Relaxed structures from a DFT study of La on Zr's site next to Nb on Zr's site in ZrO2 (P21/c)

They can include metastable forms, forms that only their symmetry keeps from distorting, and reference structures, such as a clean host or a free molecule. Many lattices were held, and may come from another functional. Learned potentials proposed many of the starting structures, and made any amorphous part.

A supercell with the defect (1 La, 1 Nb, 96 O and 46 Zr atoms), relaxed in r2SCAN:
144
Lattice="-4.2917 -10.4497 -5.2508 4.2917 -10.4497 5.2508 -11.1685 5.2249 5.2802" pbc="T T T"
Zr -3.366 -10.222 -3.698
O -4.972 -9.116 -2.705
O -4.503 -11.797 -2.462
O -4.492 -6.574 -2.511
O -2.634 -14.781 -1.828
O -7.78 -9.56 -1.83
O -2.615 -9.547 -1.817
O -2.703 -4.321 -1.761
Zr -6.058 -10.666 -1.504
Zr -6.077 -5.46 -1.531
Zr -3.824 -13.281 -1.088
Zr -8.978 -8.061 -1.09
Zr -3.836 -8.059 -1.094
O -2.096 -17.409 -0.8
O -7.255 -12.168 -0.795
O -2.123 -12.163 -0.788
O -7.257 -6.96 -0.8
O -12.413 -6.943 -0.776
O -2.125 -6.93 -0.793
O -5.36 -3.929 -0.161
O -5.397 -14.402 -0.105
O -0.258 -14.392 -0.117
O -10.548 -9.18 -0.098
O -5.406 -9.184 -0.098
O -0.243 -9.17 -0.135
O -0.264 -3.969 -0.11
O -10.526 -3.95 -0.093
O -0.102 -19.486 0.02
O -4.92 -11.721 0.148
O -10.071 -6.499 0.141
O -4.935 -6.488 0.113
O -3.057 -13.962 0.814
O -8.208 -8.733 0.813
O -3.085 -8.721 0.806
O -13.259 -3.541 0.832
O -8.192 -3.505 0.819
O -3.125 -3.511 0.803
Zr -1.321 -18.067 1.111
Zr -1.345 -12.859 1.106
Zr -6.493 -12.841 1.12
Zr -11.645 -7.623 1.124
Zr -6.497 -7.629 1.113
Zr -1.36 -7.62 1.106
Zr -11.623 -2.386 1.147
Zr -6.491 -2.379 1.116
Zr -1.345 -2.435 1.147
Zr -4.266 -15.453 1.542
Zr 0.898 -15.456 1.505
Zr -4.246 -10.239 1.544
Zr 0.873 -10.211 1.466
Zr -9.399 -5.008 1.539
Zr -4.27 -5.035 1.534
Zr 0.91 -5.012 1.519
Zr -4.24 0.214 1.524
Zr -9.406 -10.23 1.55
O -2.543 -16.562 1.83
O -2.515 -11.348 1.839
O -7.673 -6.105 1.815
O -2.545 -6.114 1.836
O -7.682 -0.879 1.834
O -2.518 -0.895 1.805
O -7.689 -11.349 1.85
O -12.834 -6.134 1.873
O -5.821 -14.325 2.53
O -0.658 -14.34 2.526
O -10.978 -9.095 2.536
O -5.823 -9.11 2.523
O -0.81 -9.121 2.472
O -10.958 -3.881 2.538
O -5.823 -3.889 2.494
O -0.685 -3.894 2.517
O -5.821 1.343 2.521
O -5.342 -6.579 2.739
O -0.21 -6.562 2.744
O -5.347 -1.339 2.749
O -5.341 -17.018 2.769
O -0.175 -11.89 2.805
O -5.347 -11.789 2.766
O -10.493 -11.74 2.78
O -10.49 -6.562 2.77
O -10.498 -1.336 2.78
O 1.44 -9.503 3.325
O -3.483 -14.779 3.442
O -8.634 -9.558 3.441
O -8.631 -4.341 3.446
O -3.49 -4.334 3.429
O -8.641 0.9 3.44
O -8.624 -14.784 3.454
O -3.501 -9.587 3.459
Zr -6.905 -10.652 3.747
Zr -1.755 -10.672 3.739
Zr -6.915 -5.449 3.734
Zr -1.782 -5.439 3.745
Zr -6.918 -0.208 3.739
Zr -6.919 -15.889 3.758
Zr -12.078 -10.665 3.76
Zr -12.07 -5.456 3.756
Zr -12.061 -0.232 3.772
Zr -4.677 -13.273 4.17
Nb 0.461 -13.342 4.158
Zr -9.775 -13.243 4.181
Zr -9.83 -8.059 4.168
Zr -4.678 -8.057 4.158
Zr 0.422 -8.021 4.155
Zr -9.82 -2.834 4.167
Zr -4.68 -2.831 4.152
Zr -9.843 2.395 4.167
O -8.087 -6.99 4.41
O 2.035 -12.37 4.466
O -2.958 -12.168 4.469
O -8.095 -12.137 4.5
O -2.956 -6.959 4.455
O -8.111 -1.709 4.455
O -6.247 -3.949 5.122
O -6.248 -9.177 5.155
O -1.105 -9.188 5.157
O -5.768 -6.481 5.342
O -0.594 -11.754 5.367
O -10.924 -11.674 5.395
O -5.759 -11.713 5.397
O -10.969 -6.504 5.388
O -0.643 -6.485 5.393
O -10.935 -1.275 5.392
O -5.769 -1.265 5.382
O -10.909 3.866 5.512
O 1.277 -8.769 6.022
O -3.898 -3.509 6.045
O -9.068 -8.757 6.069
O -3.924 -8.714 6.076
O -9.057 -3.501 6.059
O -9.055 1.69 6.066
Zr -7.344 -7.611 6.354
Zr -2.207 -7.618 6.381
Zr -7.333 -2.371 6.362
Zr -5.119 -10.217 6.797
Zr -5.095 -5.008 6.773
O -8.617 -6.15 6.935
O -8.56 -11.337 7.137
O -3.358 -6.089 7.082
O -8.551 -0.899 7.106
O -6.56 -3.77 7.726
O -6.727 -9.134 7.794
O -6.106 -6.645 7.919
La -7.822 -5.365 9.044
